Compound	Space group	System	Method	Result	expt.
InBSb2	P-4m2	(001) plane strained biaxially by -2%	PBE	lattice constant a 4.028 Å; unit-cell parameter c 6.369 Å; density 5.933 g/cm³; mean nearest-neighbor separation 2.476 Å; minimum first-shell coordination distance d_min of Sb 2.371 Å; maximum first-shell bond length around antimony 2.371 Å	-
Eu3CoSi2Ge	C2/m	-	PBE+U	lattice constant a 11.62 Å; unit cell dimension b 4.334 Å; unit-cell parameter c 14.23 Å; interaxial angle β in the conventional cell 112.5 deg	-
Pt2Ni2GeSi3	P4mm	(001) plane strained biaxially by -1%	PBE	lattice constant a 3.325 Å; unit-cell parameter c 9.899 Å; density 10.08 g/cm³; mean nearest-neighbor separation 2.359 Å; minimum first-shell coordination distance d_min of Pt 2.417 Å; maximum first-shell bond length around platinum 2.973 Å	-
Ni3Zn2Al	P4/mmm	uniaxial strain ε = +2.4% along [110]	PBE	lattice constant a 2.844 Å; unit-cell parameter c 8.990 Å; density 7.622 g/cm³; mean nearest-neighbor separation 2.492 Å; minimum first-shell coordination distance d_min of Al 2.473 Å; maximum first-shell bond length around aluminum 2.844 Å	-
WSeTe	Cm	(001) plane strained biaxially by +0.8%	rVV10	lattice constant a 28.53 Å; unit cell dimension b 3.500 Å; unit-cell parameter c 5.992 Å; density 8.873 g/cm³; mean nearest-neighbor separation 2.641 Å; minimum first-shell coordination distance d_min of Te 2.750 Å	-
HfSn3O8	Pmmm	-	PBE	lattice constant a 3.232 Å; unit cell dimension b 6.840 Å; unit-cell parameter c 6.867 Å; density 7.248 g/cm³; mean nearest-neighbor separation 2.092 Å; minimum first-shell coordination distance d_min of Hf 2.087 Å	-
ordered AlP0.5As0.5	Cm	(001) plane strained biaxially by -1.6%	PBE	lattice constant a 6.773 Å; unit cell dimension b 11.73 Å; unit-cell parameter c 6.921 Å; density 3.062 g/cm³; mean nearest-neighbor separation 2.389 Å; minimum first-shell coordination distance d_min of P 2.359 Å	-
InGa2BN4	Cm	under 5 GPa	PBEsol	lattice constant a 11.37 Å; unit cell dimension b 3.071 Å; unit-cell parameter c 5.371 Å; density 6.325 g/cm³; mean nearest-neighbor separation 1.762 Å; minimum first-shell coordination distance d_min of B 1.560 Å	-
Sc3Y2Al3N8	Cm	(010) plane strained biaxially by -0.8%	r2SCAN	lattice constant a 9.856 Å; unit cell dimension b 4.557 Å; unit-cell parameter c 9.279 Å; density 4.624 g/cm³; mean nearest-neighbor separation 2.057 Å; minimum first-shell coordination distance d_min of N 1.915 Å	-
HfMo3N4	P-3m1	(0001) plane strained biaxially by -1.5%	r2SCAN	lattice constant a 2.858 Å; unit-cell parameter c 11.54 Å; density 10.63 g/cm³; mean nearest-neighbor separation 2.181 Å; minimum first-shell coordination distance d_min of Mo 2.169 Å; maximum first-shell bond length around molybdenum 2.184 Å	-
MnCoTe2	Pmma	-2% biaxial strain in the (001) plane	PBEsol	lattice constant a 5.179 Å; unit cell dimension b 3.808 Å; unit-cell parameter c 7.000 Å; density 8.879 g/cm³; mean nearest-neighbor separation 2.576 Å; minimum first-shell coordination distance d_min of Te 2.569 Å	-
MoRuN	I-4m2	-	r2SCAN	lattice constant a 4.140 Å; unit-cell parameter c 8.214 Å; density 9.957 g/cm³; mean nearest-neighbor separation 2.058 Å	-
MoSeTe	P63mc	+1.6% biaxial strain in the (0001) plane	PBE+D3(BJ)	lattice constant a 3.434 Å; unit-cell parameter c 13.05 Å; density 7.535 g/cm³; mean nearest-neighbor separation 2.604 Å; minimum first-shell coordination distance d_min of Mo 2.549 Å; maximum first-shell bond length around molybdenum 2.714 Å	-
TlSnCrF7	Cmcm	-	PBE+U	lattice constant a 6.587 Å; unit cell dimension b 11.69 Å; unit-cell parameter c 8.236 Å	-
GeSi3O8	Immm	-	PBEsol	lattice constant a 5.459 Å; unit cell dimension b 5.982 Å; unit-cell parameter c 6.030 Å; density 4.805 g/cm³; mean nearest-neighbor separation 1.776 Å; minimum first-shell coordination distance d_min of Si 1.760 Å	-
GdCr4Al8	I4/mmm	-	PBE+U	lattice constant a 8.958 Å; unit-cell parameter c 5.058 Å	a = 8.967, c = 5.128 Å (CeMn4Al8 type)
ScAl5N6	C2/m	-	PBEsol	lattice constant a 5.058 Å; unit cell dimension b 8.773 Å; unit-cell parameter c 5.054 Å; density 4.142 g/cm³; mean nearest-neighbor separation 2.006 Å; interaxial angle β in the conventional cell 109.4 deg	-
In3TeSeS	Cm	(100) plane strained biaxially by +1%	PBE+D3(BJ)	lattice constant a 20.44 Å; unit cell dimension b 4.121 Å; unit-cell parameter c 9.963 Å; density 5.182 g/cm³; mean nearest-neighbor separation 2.648 Å; minimum first-shell coordination distance d_min of S 2.541 Å	-
Ag2CuSn	P-6m2	under 8 GPa	r2SCAN	lattice constant a 2.967 Å; unit-cell parameter c 17.60 Å; density 9.854 g/cm³; mean nearest-neighbor separation 2.729 Å; minimum first-shell coordination distance d_min of Ag 2.628 Å; maximum first-shell bond length around silver 3.008 Å	-
ZnIn2	I4/mcm	uniaxial strain ε = +1.6% along [001]	PBE	lattice constant a 7.002 Å; unit-cell parameter c 5.666 Å; density 7.054 g/cm³; mean nearest-neighbor separation 2.943 Å; minimum first-shell coordination distance d_min of In 2.998 Å; maximum first-shell bond length around indium 3.737 Å	-
InGaAsSb	R3m	(0001) plane strained biaxially by -1.5%	PBE	lattice constant a 4.320 Å; unit-cell parameter c 21.87 Å; density 5.374 g/cm³; mean nearest-neighbor separation 2.638 Å; minimum first-shell coordination distance d_min of As 2.599 Å; maximum first-shell bond length around arsenic 2.668 Å	-
In2Cu	Fm-3m	under 20 GPa	PBEsol	lattice constant a 5.896 Å; density 9.499 g/cm³; mean nearest-neighbor separation 2.553 Å; average nearest-neighbor distance at the 4-coordinate In site 2.553 Å	-
Ni3GeSi2	P2_1/m	(001) plane strained biaxially by +1%	PBEsol	lattice constant a 5.762 Å; unit cell dimension b 3.179 Å; unit-cell parameter c 7.837 Å; density 7.062 g/cm³; mean nearest-neighbor separation 2.348 Å; minimum first-shell coordination distance d_min of Ge 2.358 Å	-
ordered PdSe0.5Te0.5	P-6m2	(11-20) plane strained biaxially by +2%	PBE	lattice constant a 4.093 Å; unit-cell parameter c 5.839 Å; density 8.437 g/cm³; mean nearest-neighbor separation 2.719 Å; minimum first-shell coordination distance d_min of Pd 2.708 Å; maximum first-shell bond length around palladium 2.970 Å	-
Sc3BN4	Pm	under 9 GPa	PBEsol	lattice constant a 4.507 Å; unit cell dimension b 3.446 Å; unit-cell parameter c 11.52 Å; density 3.743 g/cm³; mean nearest-neighbor separation 1.819 Å; minimum first-shell coordination distance d_min of B 1.428 Å	-
CdSb	Pbca	-2% biaxial strain in the (010) plane	PBE	lattice constant a 6.465 Å; unit cell dimension b 8.578 Å; unit-cell parameter c 8.545 Å; density 6.564 g/cm³; mean nearest-neighbor separation 2.850 Å; minimum first-shell coordination distance d_min of Sb 2.850 Å	CdSb (Pbca): a = 6.47 Å (300 K, on the paper's own axes); unstrained CdSb (Pbca): density 6.92 g/cm³ (300 K)
Sc2OSeTe	R3m	-	PBEsol	lattice constant a 3.652 Å; unit-cell parameter c 24.73 Å; density 5.448 g/cm³; mean nearest-neighbor separation 2.468 Å	-
Hf5TaN6	Amm2	-	PBE	lattice constant a 5.459 Å; unit cell dimension b 3.118 Å; unit-cell parameter c 16.22 Å; density 13.92 g/cm³; mean nearest-neighbor separation 2.243 Å; minimum first-shell coordination distance d_min of Hf 2.243 Å	-
SnGeSiN4	Pm	(100) plane strained biaxially by -1.5%	PBE	lattice constant a 8.087 Å; unit cell dimension b 3.105 Å; unit-cell parameter c 8.040 Å; density 5.079 g/cm³; mean nearest-neighbor separation 1.834 Å; minimum first-shell coordination distance d_min of Si 1.717 Å	-
GaAlB2N4	Cm	(100) plane strained biaxially by -2%	r2SCAN	lattice constant a 10.56 Å; unit cell dimension b 2.779 Å; unit-cell parameter c 4.915 Å; density 4.493 g/cm³; mean nearest-neighbor separation 1.652 Å; minimum first-shell coordination distance d_min of Ga 1.836 Å	-
In2AlGaO6	Cm	-	PBEsol	lattice constant a 12.13 Å; unit cell dimension b 3.125 Å; unit-cell parameter c 6.393 Å; density 6.027 g/cm³; mean nearest-neighbor separation 1.935 Å; interaxial angle β in the conventional cell 106.3 deg	-
Ga2AlSb3	P3m1	-0.8% biaxial strain in the (0001) plane	PBE	lattice constant a 4.348 Å; unit-cell parameter c 21.74 Å; density 4.961 g/cm³; mean nearest-neighbor separation 2.675 Å; minimum first-shell coordination distance d_min of Sb 2.673 Å; maximum first-shell bond length around antimony 2.705 Å	-